formula, symmetry, functional, remark, mixing energy relative to Pd3Au3In2 and Cu3Au3In2 in the Pmmm structure [meV per atom]
Cu3Pd3Au6In4, Fmmm, BLYP, doubtful: it includes the strain energy of another functional's geometry, -6.255